{"formula": "P42/nmc-phase ZrO₂ (tetragonal)", "case": "in-plane lattice fixed to the polar phase's (101) plane at +2% biaxial strain, most stable orientation of this phase", "xc": "r²SCAN", "remark": "the same calculation in r2SCAN+rVV10 missed its lab check", "total energy relative to the ferroelectric orthorhombic (Pca2_1) film [meV per formula unit]": 18.6}
{"formula": "polar orthorhombic (Pca21) ZrO₂ with Ba on 6.25% of the cation sites and compensating vacancies on 3.12% of the O sites", "case": "Zr₃₀Ba₂O₆₂ SQS supercell, one configuration, matched to the polar phase's (111) plane at 0% biaxial strain, own lowest-energy orientation", "xc": "r2SCAN+rVV10", "remark": "not checked against measurements", "total energy relative to the ferroelectric orthorhombic (Pca2_1) film [meV per formula unit]": 0.0}
{"formula": "P42/nmc tetragonal ZrO₂, Y on 12.5% of cation sites, compensating O vacancies on 3.12% of O sites", "case": "Zr₂₈Y₄O₆₂ SQS supercell, one configuration, matched to the polar phase's (001) plane at 0% biaxial strain, own lowest-energy orientation", "xc": "r²SCAN", "remark": "the same calculation in r2SCAN+rVV10 missed its lab check; a more distorted form of the stress-free polar phase is lower; the tetragonal cell is distorted, and is tetragonal only on average", "total energy relative to the ferroelectric orthorhombic (Pca2_1) film [meV per formula unit]": -20.3}
{"formula": "polar orthorhombic Hf₀.₅Zr₀.₅O₂ with Sn substituting for 6.25% of the cations", "case": "Hf₁₅Zr₁₅Sn₂O₆₄ SQS supercell, one configuration, matched to the polar phase's (111) plane at +2% biaxial strain, own lowest-energy orientation", "xc": "LDA", "remark": "not checked against measurements", "total energy relative to the ferroelectric orthorhombic (Pca2_1) film [meV per formula unit]": 0.0}
{"formula": "P42/nmc tetragonal ZrO₂, Ga on 6.25% of cation sites, compensating O vacancies on 1.56% of O sites", "case": "Zr₃₀Ga₂O₆₃ SQS supercell, one configuration, matched to the polar phase's (001) plane at +1% biaxial strain, own lowest-energy orientation", "xc": "PBEsol", "remark": "the same calculation in r2SCAN+rVV10 missed its lab check; the tetragonal cell has distorted in this method", "total energy relative to the ferroelectric orthorhombic (Pca2_1) film [meV per formula unit]": -22.7}
{"formula": "polar orthorhombic (Pca21) ZrO₂ with Zn on 3.12% of the cation sites and compensating vacancies on 1.56% of the O sites", "case": "Zr₃₁ZnO₆₃ SQS supercell, one configuration, matched to the polar phase's (001) plane at -2% biaxial strain, own lowest-energy orientation", "xc": "LDA", "remark": "not checked against measurements", "total energy relative to the ferroelectric orthorhombic (Pca2_1) film [meV per formula unit]": -24.7}
{"formula": "antipolar Pbca-ZrO₂ with 1.56% O-site vacancies that are not charge-compensated", "case": "coherent with the polar phase's (001) plane at 0% biaxial strain, in its own energetically preferred orientation, Zr₃₂O₆₃ simulation cell", "xc": "r2SCAN+rVV10", "remark": "not checked against measurements", "total energy relative to the ferroelectric orthorhombic (Pca2_1) film [meV per formula unit]": -14.8}
{"formula": "antipolar orthorhombic (Pbca) Hf0.5Zr0.5O2 with Zn on 3.12% of the cation sites and compensating vacancies on 1.56% of the O sites", "case": "clamped to the polar phase's (111) plane at -2% biaxial strain, in its own lowest orientation, one quasi-random Zr16Hf15ZnO63 cell", "xc": "LDA", "remark": "not checked against measurements", "total energy relative to the ferroelectric orthorhombic (Pca2_1) film [meV per formula unit]": -18.8}
{"formula": "tetragonal (P42/nmc) Hf0.5Zr0.5O2 with Ba on 6.25% of the cation sites and compensating vacancies on 3.12% of the O sites", "case": "clamped to the polar phase's (111) plane at 0% biaxial strain, in its own lowest orientation, one quasi-random Hf15Zr15Ba2O62 cell", "xc": "HSE06 on r2SCAN+rVV10 geometries", "remark": "the same calculation in r2SCAN+rVV10 missed its lab check; the tetragonal cell is distorted, and is tetragonal only on average", "total energy relative to the ferroelectric orthorhombic (Pca2_1) film [meV per formula unit]": -4.4}
{"formula": "tetragonal (P42/nmc) HfO2 with Lu on 6.25% of the cation sites and compensating vacancies on 1.56% of the O sites", "case": "clamped to the polar phase's (111) plane at +2% biaxial strain, in its own lowest orientation, one quasi-random Hf30Lu2O63 cell", "xc": "r2SCAN+rVV10", "remark": "this method missed its lab check; the tetragonal cell is distorted, and is tetragonal only on average", "total energy relative to the ferroelectric orthorhombic (Pca2_1) film [meV per formula unit]": 19.3}
{"formula": "monoclinic (P21/c) ZrO2 with Sr on 6.25% of the cation sites and compensating vacancies on 3.12% of the O sites", "case": "clamped to the polar phase's (001) plane at 0% biaxial strain, in its own lowest orientation, one quasi-random Zr30Sr2O62 cell", "xc": "LDA", "remark": "not checked against measurements", "total energy relative to the ferroelectric orthorhombic (Pca2_1) film [meV per formula unit]": 3.2}
{"formula": "orthorhombic antipolar HfO₂ (space group No. 61, Pbca) containing lanthanum on 12.5% of its cation sites and charge-balancing oxygen vacancies on 3.12% of its O sites", "case": "Hf₂₈La₄O₆₂ SQS supercell, one configuration, matched to the polar phase's (001) plane at 0% biaxial strain, own lowest-energy orientation", "xc": "r2SCAN+rVV10", "remark": "not checked against measurements", "total energy relative to the ferroelectric orthorhombic (Pca2_1) film [meV per formula unit]": -1.5}